Calculated properties

| crystal | system | method | remark | C 1s binding energy (referenced to the vacuum level, calibrated to one measured line) [eV] | C 1s chemical shift referenced to the carbon atom bonded to 4 H in the free CH4 molecule [eV] |
|---|---|---|---|---|---|
| gaseous (N,N'-diisopropylacetamidinato)copper dimer ([Cu(iPr-amd)]2) | C atom (bonded to 3 H and C; C-C 1.51 Å; one of 2 alike), molecule in isolation | HSE06 ΔSCF on r2SCAN+rVV10 geometries | its lab check passed, but lacked some of these elements | 290.40 | -0.44 |